rhombohedral perovskite KNbO3 (+1.5% uniaxial strain along [1-100], other dimensions held) was studied in DFT (r2SCAN), where its mean nearest-neighbor separation equals 2.061 Å, its shortest Nb–neighbor distance in the first coordination shell equals 1.879 Å and its maximum first-shell Nb–neighbour separation r_max equals 2.194 Å.
K2OsO2Br4 (space group I4/mmm) was studied in DFT (LDA), where its volume per atom equals 24 A^3/atom.
Si7C (space group P-4m2) (at 15 GPa) was studied in DFT-PBEsol, where its volume per atom equals 15 A^3/atom.
Within hybrid DFT (HSE06), BeCuAgGeTe4 (space group I-4) is found to have a volume per atom of 27 A^3/atom.
Within DFT-PBEsol, InAl3P3As (space group P3m1) (on the lattice of InGa3P3As) (remark: without LO-TO splitting) is found to have an ω_max(Γ) of 450 cm-1.
Within BEEF-vdW, Ta2CrMn (space group P4/mmm) is found to have a density of states N(E) averaged over approximately EF ± 0.2 eV of 0.773 states/eV per atom and an average Fermi velocity of 3.731 10⁵ m/s.
Within PET-OMat-S (machine-learned potential), CsCd4P3 (space group P4/mmm) is found to have a compression modulus of 27 GPa.
Within optB86b-vdW, Sr5Bi2O2 (space group P4/mmm) is found to have a volume per atom of 29 A^3/atom.
Y2SbSe (space group R-3m) was studied in DFT-PBEsol, where its mass per unit volume equals 6.091 g/cm3, its mean nearest-neighbor separation equals 2.931 Å, its lattice constant a equals 4.183 Å, its cell parameter along the c axis equals 20.43 Å and its mean distance d_avg of the 6 nearest atoms from the Y site equals 2.956 Å.
Within HISS+SOC, SrPtCuZn (space group R3m) is found to have a calculated band gap Eg of 0.0 eV.
Within hybrid DFT (HSE06), KSr2InBr6 (space group R3) is found to have a calculated band gap Eg of 4.5 eV.
Within PBEsol+SOC, Sc3As2S (space group P-3m1) is found to have a density of states N(E) averaged over approximately EF ± 0.2 eV of 0.298 states/eV per atom.
Within DFT-PBEsol, Rb2AgAlI6 (space group Fm-3m) is found to have a G_VRH of 9.37 GPa, a Young's modulus (Voigt–Reuss–Hill average) of 24.92 GPa, an elastic stiffness constant C11 of 38.33 GPa, an elastic stiffness constant C12 of 17.53 GPa, an elastic stiffness constant C44 of 8.74 GPa and a νH of 0.330.
Within DFT (r2SCAN), Ga3BN2P2 (space group P-4m2) is found to have a mass per unit volume of 4.786 g/cm3, a mean nearest-neighbor separation of 1.994 Å, a lattice constant a of 3.358 Å, a cell parameter along the c axis of 9.535 Å and a d_avg (Ga site to first-shell neighbours) of 1.990 Å.
GeSiC (space group Imm2) (+3% uniaxial strain along [100]) was studied in DFT (r2SCAN) (remark: without LO-TO splitting), where its ω_max(Γ) equals 667 cm-1.
Sr4BiTe2Br (space group I4/mmm) was studied in GAM, where its θD from elastic constants equals 179.3 K.